Computed values

Formula; Space group; Case; Theory; Result; experiment
Mn4F11; P1; transition: Curie; r²SCAN+U+rVV10 fit to orders, mean field; mean-field Curie temperature by the fit to orders 488 K; -
K2CrBr4; Cmce; -; r²SCAN+rVV10 fit to orders, mean field; mean-field Curie temperature by the fit to orders 676 K; -
CdCr2Te4; Fd-3m; -; r²SCAN fit to orders, mean field; mean-field Curie temperature by the fit to orders 350 K; -
NiCrO(PO4); C2/c; transition: Curie; r²SCAN+U fit to orders, mean field; mean-field Curie temperature by the fit to orders 74 K; -
Cr2SbAsO6; R3; transition: Curie; r²SCAN+rVV10 fit to orders, mean field; mean-field Curie temperature by the fit to orders 424 K; -
Mn3CrO6; Ia-3; transition: Curie; r²SCAN+U fit to orders; "mean-field Curie temperature by the fit to orders 207 K; Curie-Weiss temperature by the fit to orders 168 K; magnon bandwidth by the fit to orders 70 meV; spin-wave stiffness by the fit to orders 17 meV Å²"; -
KCr(SO4)2; P-3; -; r²SCAN+U fit to orders, mean field; mean-field Curie temperature by the fit to orders 9 K; -
Magnéli phase V3O5; P2/c; transition: Curie; r²SCAN+U fit to orders; "mean-field Curie temperature by the fit to orders 229 K; Curie-Weiss temperature by the fit to orders 184 K; magnon bandwidth by the fit to orders 196 meV; spin-wave stiffness by the fit to orders 67 meV Å²"; Curie-Weiss temperature -338 K (monoclinic, low-temperature, below the 430 K transition)
orthorhombic PrMnO3; -; -; r²SCAN+U fit to orders, mean field; mean-field Curie temperature by the fit to orders 623 K; -
HgCr2Se3S; Imm2; -; r²SCAN fit to orders, mean field; mean-field Curie temperature by the fit to orders 307 K; -
CrOCl; Pmmn; -; r²SCAN+U+rVV10 fit to orders, mean field; mean-field Curie temperature by the fit to orders 127 K; -
Mn2VO3(PO4); Cm; -; r²SCAN+U fit to orders, mean field; mean-field Curie temperature by the fit to orders 70 K; -
MgMn3Fe8O16; P-4m2; transition: Curie; r²SCAN+U fit to orders; "mean-field Curie temperature by the fit to orders 667 K; Curie-Weiss temperature by the fit to orders -661 K; magnon bandwidth by the fit to orders 112 meV; spin-wave stiffness by the fit to orders 226 meV Å²"; -
KPdCrF6; F-43m; -; r²SCAN+U+rVV10 fit to orders, mean field; mean-field Curie temperature by the fit to orders 246 K; -
VO2; Pca21; transition: Curie; r²SCAN+U fit to orders; "mean-field Curie temperature by the fit to orders 322 K; Curie-Weiss temperature by the fit to orders 322 K; magnon bandwidth by the fit to orders 276 meV; spin-wave stiffness by the fit to orders 331 meV Å²"; VO2 (rutile, P42/mnm): Curie-Weiss temperature -720 K (magnetic susceptibility)
MnF3; P312; transition: Curie; r²SCAN+U fit to orders, mean field; mean-field Curie temperature by the fit to orders 380 K; -
K8Ni2Mo3O16; C2; transition: Curie; r²SCAN fit to orders; "mean-field Curie temperature by the fit to orders 104 K; Curie-Weiss temperature by the fit to orders 104 K; magnon bandwidth by the fit to orders 127 meV"; -
NiF3; R-3; transition: Curie; r²SCAN+U fit to orders, mean field; mean-field Curie temperature by the fit to orders 98 K; -
FeF2; C2/m; transition: Curie; r²SCAN+U+rVV10 fit to orders, mean field; mean-field Curie temperature by the fit to orders 92 K; -
La2NiMnO6; P21/c; transition: Curie; r²SCAN+U fit to orders, mean field; mean-field Curie temperature by the fit to orders 383 K; -
Fe2O3; C2/m; transition: Curie; r²SCAN+U fit to orders; "mean-field Curie temperature by the fit to orders 793 K; Curie-Weiss temperature by the fit to orders -1363 K"; Fe2O3 (hematite, R-3c): Curie-Weiss temperature -2000 K
Cr2VWO8; C2/m; -; r²SCAN+U fit to orders, mean field; mean-field Curie temperature by the fit to orders 149 K; -
RbMnCl4; R-3; transition: Curie; r²SCAN+U+rVV10 fit to orders; "mean-field Curie temperature by the fit to orders 471 K; Curie-Weiss temperature by the fit to orders 471 K; magnon bandwidth by the fit to orders 115 meV; spin-wave stiffness by the fit to orders 262 meV Å²"; -
NiFe2TiO6; R3; transition: Curie; r²SCAN+U fit to orders; "mean-field Curie temperature by the fit to orders 280 K; Curie-Weiss temperature by the fit to orders -148 K; magnon bandwidth by the fit to orders 99 meV"; -